Calculated properties

Q: What does r2SCAN on HSE06 geometries give for the H_i–Sc_Mg pair in rock-salt magnesium oxide (charge +1, spin 1/2, about C3v symmetry, nucleus: Sc with 1 H at 1.93 Å and 6 O at 2.11 to 2.13 Å, part of the defect, 1.93 Å from the atom with the most spin) (remark: this charge is never the stable one)?
A: The net spin on the atom (in its Voronoi cell) is 0.050 electrons.

Task: estimate the PBEsol result for layered hexagonal AlN co-doped with 16.7 cat% Zn and 16.7 cat% Si, held flat (wz (0001) in-plane lattice, ε_∥ = 0%, 1 SQS, Al32Zn8Si8N48) (remark: not checked against measurements).
Answer: lattice constant a 3.105 Å and lattice constant c 4.572 Å

Task: estimate the PBEsol result for a superlattice of alternating (110) layers of rock-salt MgO and ZnO (2 and 1 cation planes in turn, stress-free, space group Immm, pseudocubic axes a ≤ b, single domain at 0 K and fixed strain) (remark: not checked against measurements; r2SCAN+rVV10 misses the rise in permittivity seen in real (Be,Mg)O films).
Answer: permittivity between fields of ±1 MV/cm (normal to the layers) 13.2, polarization induced by 1 MV/cm (normal to the layers) 1.08 μC/cm² and energy density stored at 1 MV/cm (normal to the layers) 0.54 J/cm³

Task: estimate the RPBE at r2SCAN's lattice result for S on O's site next to interstitial F in α-quartz SiO2 [P3221] (charge +1, C1 symmetry, atom: the defect's F, with 1 S, 7 O and 4 Si as neighbours).
Answer: single-atom (Einstein) wavenumber (stiffest axis, with all other atoms held) 626 cm-1

Task: estimate the r2SCAN-D4//ωB97X-D3(BJ) result for the reactant-side complex (gas-phase protolysis, BBr3 + CH3CH2OH → BBr2OCH2CH3 + HBr) (singlet state) (remark: not checked against measurements).
Answer: enthalpy at 298 K relative to the separated reactants -57.7 kJ/mol

Q: What does DD-PBE0 on HSE06 geometries give for the Os_Ge defect in rutile germanium dioxide [P4_2/mnm] (charge +1, spin 3/2, about D2h symmetry, nucleus: Ge with 6 O at 1.85 to 1.90 Å, 3.47 Å from the atom with the most spin, mean of 4 alike) (remark: the ground state is unsure; the isotropic part lacks core polarization)?
A: The isotropic ⁷³Ge hyperfine coupling a is -0.81 MHz and the axial ⁷³Ge hyperfine coupling b (A∥ = a + 2b) is -0.13 MHz.

Q: What does TASK give for Pt on Si's site near the interface of pseudomorphic Si0.75Ge0.25 on Si(001) (Δz = 1.9 Å into Si from interface 1, site with coordination 4 (all Si)) (remark: one site in one model)?
A: The effective correlation energy U (charge +1) is 0.19 eV, the effective correlation energy U (charge 0) is 0.57 eV and the effective correlation energy U (charge -1) is 0.37 eV.

Q: What does LAK on r2SCAN geometries give for GaN (P63mc) with Zr on 1.39% of the Ga sites (6.1×10²⁰ cm⁻³) (periodic array of neutral dopants, at the undoped r2SCAN lattice, no spin-orbit coupling) (remark: not checked against measurements)?
A: The band velocity relative to the undoped band's (corrected for the array's band folding, at the Fermi surface) is 0.98, the spectral weight kept by the unfolded band (at the Fermi surface) is 97 %, the share of the band on Zr (at the Fermi surface) is 1.2 % and the share of the band on the replaced atom before doping (at the Fermi surface) is 0.5 %.